{"formula": "hexagonal Lu2Co12P7", "sg": "P-6", "xc": "r2SCAN", "volume [Å³ per atom]": 11.6}